DFT results

r2SCAN meta-GGA gives an O atom (bonded to 2 In and 1 Ga; 3.82 Å from the defect) at an O vacancy holding two H (charge +2; as one H on metal and a hydroxyl; the missing O was bonded to 3 In and 1 Ga; nearest metals Ga at 1.9 Å, In at 2.3 Å, In at 2.4 Å, In at 2.6 Å and In at 3.5 Å) in reduced-density amorphous InGaZnO₄ (ρ = 5.53 g cm⁻³) (remark: such values missed their lab check; a learned potential made the glass; includes a lasting rearrangement of the glass) a NQCC C_Q for ¹⁷O of 6.09 MHz and an EFG asymmetry parameter η of 0.43.
r²SCAN+rVV10 predicts that a single Ru adatom on Mo(110) with Mn in a quarter of its top layer (remark: not checked against measurements; the added element's arrangement is assumed) has an adatom migration barrier for hopping in the most favourable direction of 0.868 eV.
RPBE gives adsorbed Cl₂ on bare Ru(0001) (coverage 0.99 per nm², reacted: split into 2 × Cl (on Ru), 1 Cl-Cl bond opened) a shortest interfacial Cl-Ru bond, adsorbate Cl to substrate Ru of 2.52 angstrom.
DFT (PBEsol) gives the band of the torsion of OH bonded to Si (2 modes per cell) at the reacting site before the step Hf-O-H* + SiCl4 → Hf-O-SiCl3* + HCl (earlier: HfCl4 binds at O-H and loses Cl as HCl, then H2O replaces the grafted group's Cl with OH, releasing HCl (three times)) on alpha-cristobalite SiO₂ (101) surface carrying 4.9 × 10¹⁴ single silanols/cm² (cell area 1.6 nm²) (remark: not checked against measurements) an out-of-plane IR intensity per cell of 33 km/mol.
transition-state theory on optB88-vdW//r²SCAN+rVV10 predicts that the reaction BuSH → SBu* + H* (by S-H scission; BuSH = butanethiol) on unpassivated a-HfO₂ slab without adsorbates (10 Pa gas pressure, 1.19 nm² cell) (remark: r2SCAN+rVV10 missed its lab check on sticking probabilities; no saddle was found; one patch of a glass that a learned potential made) has a log10(r_fwd / s⁻¹) per site at 250 °C, reverse reaction neglected of 4.4.